First-principles data

When ZnPuF6·3H2O (space group C2/c) is calculated with r2SCAN, the volume is 9.7 Å³/atom.
We ran r2SCAN on Rb4KCu3F12 (space group I4/mmm) and found that its volume is 15.2 Å³/atom.
When WO2I2 (space group P4/mmm) is calculated with r2SCAN+rVV10, the interband ε2 (3 eV) is 1.9 and the interband ε2 (5 eV) is 5.2.
We ran r2SCAN on CaLa2Ag6 (space group P6/mmm) and found that its shear modulus is 14.0 GPa, its Young's modulus is 38.6 GPa, its Poisson ratio is 0.38, its density is 7.30 g/cm³, its hydrostatic bulk modulus is 46.9 GPa and its universal anisotropy index is 0.76.